Simulation summary

According to r2SCAN meta-GGA, monoclinic Gd2MoO6 (temperature: 300 K) has a phonon frequency below which 50% of the heat is carried of 52 cm^-1 and a phonon frequency below which 90% of the heat is carried of 178 cm^-1. According to r2SCAN meta-GGA, RbGaPH (P3m1) has an average phonon frequency of the Rb atoms of 74 cm^-1, an average phonon frequency of the Ga atoms of 164 cm^-1, an average phonon frequency of the P atoms of 264 cm^-1 and an average phonon frequency of the H atoms of 1045 cm^-1. According to r²SCAN+U, triclinic BaLaMnNbO6 (P1, no. 1) has a highest phonon frequency ω_max of 738 cm^-1, a frequency of the uppermost LO branch as q → 0 of 738 cm^-1, an average phonon wavenumber of 292 cm^-1, an equivalent Debye temperature for the first phonon frequency moment of 560 K, a largest phonon DOS gap of 64 cm^-1 and a zero-point energy of 54.3 meV/atom. According to r²SCAN+rVV10, cubic AlSb has an energy above the convex hull of 0.0 meV/atom, an E_coh of 3.51 eV per atom, a calculated density of 4.23 g/cm^3 and a formation enthalpy with spin-orbit coupling of -0.236 eV per atom. Measurements on AlSb (F-43m) find a cohesive energy of 694 kJ/mol (zincblende, 298 K, atomization enthalpy from thermochemical data), a density of 4.22 g/cm³ (zincblende) and a formation enthalpy of -12.034 kcal/mol (298 K). At the r²SCAN+rVV10 and HSE06 level, PdN2F3 (C2/m) shows a frequency of the strongest IR mode of 523 cm^-1, an absolute infrared intensity of the most intense band of 569 km/mol, a total infrared intensity of 1009 km/mol and an ω_LO,max of 2406 cm^-1. According to r²SCAN with spin–orbit coupling, hole transport in orthorhombic Y3GaS6 (Cmc21, no. 36) has a Seebeck coefficient at 300 K and a carrier concentration of 1e+18 cm⁻³ of 562 μV/K, a Seebeck coefficient at 300 K and a carrier concentration of 1e+19 cm⁻³ of 365 μV/K, a Seebeck coefficient at 300 K and a carrier concentration of 1e+20 cm⁻³ of 182 μV/K and a Seebeck coefficient at 300 K and a carrier concentration of 1e+21 cm⁻³ of 80 μV/K. According to r²SCAN+rVV10 and r²SCAN, pyrite-type MgTe2 (Pa-3, no. 205) has a frequency of the strongest IR mode of 210 cm^-1, an absolute infrared intensity of the most intense band of 483 km/mol, a total infrared intensity of 857 km/mol and an ω_LO,max of 255 cm^-1. According to r2SCAN meta-GGA, monoclinic Be2Si2AsP3 (C2, no. 5) (temperature: 600 K) has a single-grain lattice thermal conductivity κ_l (a axis, 100 nm grain) of 13 W m⁻¹ K⁻¹, a b-axis lattice thermal conductivity of a single 100 nm grain of 13 W m⁻¹ K⁻¹ and a c-axis lattice thermal conductivity of a single 100 nm grain of 14 W m⁻¹ K⁻¹. According to r2SCAN meta-GGA, tetragonal CdBeSe2 (I-42d, no. 122) (temperature: 300 K) has a κ_L of 7.2 W m⁻¹ K⁻¹, an isotope-pure lattice thermal conductivity (LTC) of 7.4 W m⁻¹ K⁻¹, a lattice thermal conductivity at a grain size of 100 nm of 3.1 W m⁻¹ K⁻¹, a thermal diffusivity α (lattice only) of 4.3 mm²/s, a ρc_v of 1.66 MJ/(m³ K) and a mode-heat-capacity-weighted average anharmonic linewidth as a percentage of frequency of 0.92. At the r²SCAN+U level, orthorhombic BaNd2CoO5 (Immm, no. 71) (remark: has imaginary modes; without LO-TO splitting) shows a highest optical phonon frequency at Γ of 711 cm^-1. At the HSE06 with spin–orbit coupling level, electrons in Ag2PbGeS4 (Ama2) shows a highest power factor normalised by the relaxation time at 300 K of 10 ×10¹⁰ W/(m K² s), a highest power factor normalised by the relaxation time at 600 K of 22 ×10¹⁰ W/(m K² s) and a highest power factor normalised by the relaxation time at 900 K of 32 ×10¹⁰ W/(m K² s). At the r²SCAN with spin–orbit coupling level, hole transport in rhombohedral Cu4SnP10 (R3m, no. 160) (remark: The undoped crystal's own electrons and holes change the coefficient by 10 μV/K or more up to 10¹⁸ per cm³ at 600 K and up to 10¹⁹ at 900 K, and the second set's often at heavier doping and lower temperature too. Those values, of which some even have their sign reversed, hang on the gap, and on giving electrons and holes the same relaxation time. r2SCAN usually makes a gap too narrow. HSE06 gives these bands a gap of 1.04 eV) shows a Seebeck coefficient at 300 K and a carrier concentration of 1e+18 cm⁻³ of 466 μV/K, a Seebeck coefficient at 300 K and a carrier concentration of 1e+19 cm⁻³ of 292 μV/K, a Seebeck coefficient at 300 K and a carrier concentration of 1e+20 cm⁻³ of 204 μV/K and a Seebeck coefficient at 300 K and a carrier concentration of 1e+21 cm⁻³ of 89 μV/K. At the r²SCAN+U and HSE06 level, rhombohedral MgMn(CO3)2 (R-3, no. 148) shows an ω_LO,max of 1589 cm^-1. At the r2SCAN meta-GGA level, irarsite (IrAsS) (P213, no. 198) (remark: signs depend on the cell's orientation) shows a second-order non-linear optical coefficient d14 of -2.95 pm/V. At the r2SCAN meta-GGA level, rhombohedral Ca2Pd3Ge (R-3m, no. 166) shows a median phonon energy weighted by contribution to the resistivity at 77 K of 13 meV. At the r2SCAN meta-GGA level, tetragonal BeO (P42/mnm, no. 136) (temperature: 600 K) shows a single-grain lattice thermal conductivity κ_l (a axis, 100 nm grain) of 38 W m⁻¹ K⁻¹, a b-axis lattice thermal conductivity of a single 100 nm grain of 38 W m⁻¹ K⁻¹ and a c-axis lattice thermal conductivity of a single 100 nm grain of 72 W m⁻¹ K⁻¹. At the r²SCAN+rVV10 level, tetragonal Hg2SnSiAs4 (I-4, no. 82) (temperature: 300 K) shows a κ_L of 0.88 W m⁻¹ K⁻¹, an isotope-pure lattice thermal conductivity (LTC) of 0.89 W m⁻¹ K⁻¹, a lattice thermal conductivity at a grain size of 100 nm of 0.66 W m⁻¹ K⁻¹, a thermal diffusivity α (lattice only) of 0.59 mm²/s, a ρc_v of 1.50 MJ/(m³ K) and a mode-heat-capacity-weighted average anharmonic linewidth as a percentage of frequency of 3.0. At the r2SCAN meta-GGA level, monoclinic ZnBe2Se3 (Cc, no. 9) (temperature: 300 K) shows a single-grain lattice thermal conductivity κ_l (a axis, 100 nm grain) of 7.6 W m⁻¹ K⁻¹, a b-axis lattice thermal conductivity of a single 100 nm grain of 6.6 W m⁻¹ K⁻¹ and a c-axis lattice thermal conductivity of a single 100 nm grain of 8.1 W m⁻¹ K⁻¹. According to r2SCAN meta-GGA, trigonal CaGeIrO6 (P-31c, no. 163) (temperature: 300 K) has a phonon frequency at 50% of cumulative κ_lat (grain size 100 nm) of 85 cm^-1 and a phonon frequency at 90% of cumulative κ_lat (grain size 100 nm) of 175 cm^-1. According to r²SCAN+rVV10, monoclinic Hg2WO4 (C2/c, no. 15) (temperature: 300 K) has a κ_lat (a axis) of 2.3 W m⁻¹ K⁻¹, a phonon thermal conductivity along b of 1.0 W m⁻¹ K⁻¹ and a κ_L along c of 2.6 W m⁻¹ K⁻¹. At the r2SCAN meta-GGA level, monoclinic Sr2Al2GeO7 (P21, no. 4) (remark: signs depend on the cell's orientation) shows a 43 component of the linear electro-optic tensor r of 0.51 pm/V, a 12 component of the linear electro-optic tensor r of -0.29 pm/V, a 41 component of the linear electro-optic tensor r of -0.29 pm/V, a 22 component of the linear electro-optic tensor r of -0.27 pm/V, a 52 component of the linear electro-optic tensor r of -0.12 pm/V and a 63 component of the linear electro-optic tensor r of -0.10 pm/V. According to HSE06 with spin–orbit coupling, hole transport in monoclinic SrTiGe2O7 (C2, no. 5) has a Seebeck coefficient at 600 K and a carrier concentration of 1e+18 cm⁻³ of 769 μV/K, a Seebeck coefficient at 600 K and a carrier concentration of 1e+19 cm⁻³ of 571 μV/K, a Seebeck coefficient at 600 K and a carrier concentration of 1e+20 cm⁻³ of 374 μV/K and a Seebeck coefficient at 600 K and a carrier concentration of 1e+21 cm⁻³ of 190 μV/K. At the r2SCAN meta-GGA level, orthorhombic BaNiC2 (Amm2, no. 38) shows a mean Ba on-site force constant of 88 N/m, a mean Ni on-site force constant of 159 N/m and a mean C on-site force constant of 371 N/m. At the r2SCAN meta-GGA level, Ag2ZnSiS4 (Pc) (at 300 K) shows a κ_lat (a axis) of 0.64 W m⁻¹ K⁻¹, a phonon thermal conductivity along b of 0.55 W m⁻¹ K⁻¹ and a κ_L along c of 0.62 W m⁻¹ K⁻¹. At the HSE06 hybrid DFT level, Ga4TiO8 (C2/m) shows an electronic contribution to the dielectric constant of 3.83, a real part of the refractive index of 1.96, a birefringence of 0.133, a sub-bandgap reflectance of 0.105 and an electronic polarizability α_e of 16.8 Å³ per formula unit. At the HSE06 hybrid DFT level, orthorhombic TlFeF3 (Cmmm, no. 65) shows an electronic contribution to the dielectric constant of 3.13, a real part of the refractive index of 1.77, a birefringence of 0.022, a sub-bandgap reflectance of 0.077 and an electronic polarizability α_e of 7.24 Å³ per formula unit. At the r²SCAN with spin–orbit coupling level, monoclinic CdZnTe2 (Cm, no. 8) shows a ratio of electrical conductivity to relaxation time at 600 K without doping of 2.7e-05 ×10¹⁸ per Ω m s and a ratio of electrical conductivity to relaxation time at 900 K without doping of 0.0025 ×10¹⁸ per Ω m s. According to r²SCAN with spin–orbit coupling, electrons in the conduction band of rhombohedral CaBi2ZrO6 (R3, no. 146) has a Seebeck coefficient at 900 K and a carrier concentration of 1e+18 cm⁻³ of -716 μV/K, a Seebeck coefficient at 900 K and a carrier concentration of 1e+19 cm⁻³ of -518 μV/K, a Seebeck coefficient at 900 K and a carrier concentration of 1e+20 cm⁻³ of -321 μV/K and a Seebeck coefficient at 900 K and a carrier concentration of 1e+21 cm⁻³ of -135 μV/K. According to r²SCAN+U, monoclinic LaMnO4 (P21/c, no. 14) (remark: without LO-TO splitting) has a highest optical phonon frequency at Γ of 839 cm^-1. At the r²SCAN with spin–orbit coupling level, electrons in the conduction band of monoclinic KLa2NbO6 (C2/m, no. 12) shows a Seebeck coefficient at 300 K and a carrier concentration of 1e+18 cm⁻³ of -649 μV/K, a Seebeck coefficient at 300 K and a carrier concentration of 1e+19 cm⁻³ of -450 μV/K, a Seebeck coefficient at 300 K and a carrier concentration of 1e+20 cm⁻³ of -254 μV/K and a Seebeck coefficient at 300 K and a carrier concentration of 1e+21 cm⁻³ of -74 μV/K. At the HSE06 with spin–orbit coupling level, hole transport in hexagonal TiS2 (P63mc, no. 186) shows a highest power factor normalised by the relaxation time at 300 K of 9.6 ×10¹⁰ W/(m K² s), a highest power factor normalised by the relaxation time at 600 K of 26 ×10¹⁰ W/(m K² s) and a highest power factor normalised by the relaxation time at 900 K of 47 ×10¹⁰ W/(m K² s). According to r2SCAN meta-GGA, monoclinic Na2BeGeO4 (P21/c, no. 14) has a formation energy of -2.21 eV per atom.